With r2SCAN+U, we obtain for cubic potassium cobalt trifluoride an energy of formation of -2.69 eV per atom. Calculations on V$_3$WSe$_8$ (No. 8) with r2SCAN+rVV10 yield a mean on site force constant (V) of 219 N/m, a mean on site force constant (W) of 302 N/m and a mean on site force constant (Se) of 155 N/m.